First-principles data

With r2SCAN+rVV10, we obtain for H₂O on unpassivated, bare Pd(111) (0.95 intact molecules per nm²) a shortest adsorbate–surface O–Pd distance of 2.32 angstrom and a largest Δd(O-H) on adsorption of 0.007 angstrom.